First-principles data

- bilayer of a-HfO₂ on top of a-InGa₃Zn₂O₈, In atom (bonded to 4 O at 2.09 to 2.36 Å and 1 In at 2.99 Å; 1.9 Å from the defect's centre; 3.5 Å into the amorphous InGa3Zn2O8 from the interface) at an O vacancy (charge 0; 4.1 Å into the amorphous InGa3Zn2O8 from the interface) in a stack: HSE06 (remark: one small model of the interface; includes a wider rearrangement of the stack) ground-state IAO charge of In 0.79 e
- amorphous SiO2 on amorphous InGaZnO4, In atom (bonded to 7 O at 2.07 to 2.48 Å; 6.4 Å into the amorphous InGaZnO4 from the interface) in a stack: HSE06 (remark: one small model of the interface) ground-state IAO charge of In 1.17 e
- Al₂O₃/In₀.₅Ga₀.₅As(001) with the substrate ending in a cation plane, In atom (bonded to 3 O at 2.09 to 2.35 Å and 2 As at 2.66 to 2.84 Å; 0.2 Å into the In0.5Ga0.5As from the interface) in a stack: HSE06 (remark: one small model of the interface; the alloy is an ordered stand-in) ground-state IAO charge of In 0.95 e
- bilayer of a-Al₂O₃ on top of a-InGa₃Zn₂O₈, In atom (bonded to 5 O at 2.07 to 2.46 Å; 0.4 Å into the amorphous InGa3Zn2O8 from the interface) in a stack: HSE06 (remark: one small model of the interface) ground-state IAO charge of In 1.26 e
- bilayer of a-HfO₂ on top of a-InGaZnO₄, In atom (bonded to 5 O at 2.07 to 2.21 Å; 2.6 Å from the defect's centre; 4.5 Å into the amorphous InGaZnO4 from the interface) at an O vacancy (charge +2; 5.2 Å into the amorphous InGaZnO4 from the interface) in a stack: HSE06 (remark: one small model of the interface; includes a wider rearrangement of the stack; atoms move off their sites) ground-state IAO charge of In 1.19 e
- amorphous HfO2 on amorphous In3GaZn2O8, In atom (bonded to 5 O at 2.06 to 2.16 Å; 2.6 Å from the defect's centre; 3.2 Å into the amorphous In3GaZn2O8 from the interface) at N on O's site with added H (charge +2; 1.6 Å into the amorphous In3GaZn2O8 from the interface) in a stack: HSE06 (remark: one small model of the interface; includes a wider rearrangement of the stack; a lower structure may be missing) ground-state IAO charge of In 1.21 e
- amorphous Al2O3 on amorphous In3GaZn2O8, In atom (bonded to 5 O at 2.06 to 2.31 Å and 1 F at 2.27 Å; bonded to the added F; 6.6 Å into the amorphous In3GaZn2O8 from the interface) at an O vacancy with added 2 F (charge 0; 6.6 Å into the amorphous In3GaZn2O8 from the interface) in a stack: HSE06 (remark: one small model of the interface; includes a wider rearrangement of the stack) ground-state IAO charge of In 1.19 e
- bilayer of a-HfO₂ on top of a-In₂O₃, In atom (bonded to 4 O at 2.00 to 2.09 Å; 3.4 Å into the amorphous In2O3 from the interface) in a stack: HSE06 (remark: one small model of the interface) ground-state IAO charge of In 1.20 e
- overlayer of Al₂O₃ on (001)-oriented InAs terminated by indium atoms, In atom (bonded to 4 As at 2.63 to 2.64 Å; 6.7 Å into the InAs from the interface) in a stack: HSE06 (remark: one small model of the interface) ground-state IAO charge of In 0.26 e
- bilayer of a-Al₂O₃ on top of a-InGaZnO₄, In atom (bonded to 4 O at 2.05 to 2.18 Å and 1 N at 2.19 Å; bonded to the added N; 1.0 Å into the amorphous InGaZnO4 from the interface) at an O vacancy with added N (charge +2; spin moment 1 μB; 2.6 Å into the amorphous InGaZnO4 from the interface) in a stack: HSE06 (remark: one small model of the interface; includes a wider rearrangement of the stack; atoms move off their sites) ground-state IAO charge of In 1.21 e
- Al2O3 on In-terminated InP(001), In atom (bonded to 4 P at 2.55 to 2.56 Å; 9.4 Å into the InP from the interface) in a stack: HSE06 (remark: one small model of the interface) ground-state IAO charge of In 0.32 e
- HfO2 on In-terminated InP(001), In atom (bonded to 1 H at 1.75 Å, 2 O at 2.19 to 2.43 Å and 2 P at 2.51 to 2.58 Å; 0.9 Å into the InP from the interface) in a stack: HSE06 (remark: one small model of the interface) ground-state IAO charge of In 0.56 e
- In₀.₅Al₀.₅As coherently grown on (001)-oriented In₀.₅Ga₀.₅As, In atom (bonded to 4 As at 2.62 Å; 8.1 Å into the In0.5Ga0.5As from the interface) in a stack: HSE06 (remark: one small model of the interface; the alloy is an ordered stand-in) ground-state IAO charge of In 0.24 e